DFT results

## interstitial C at the (131) twin boundary in C54 TiSi2, most stable site, one solute atom per 0.73 nm², with a the shortest axis and c the longest
DFT-r2SCAN results
solute-to-nearest-Si distance for the C solute: 1.85 angstrom
solute-to-nearest-Ti distance for the C solute: 2.03 angstrom
Q_Bader(C solute): -2.72 e
volume of the Voronoi polyhedron around the C solute: 8.4 Å3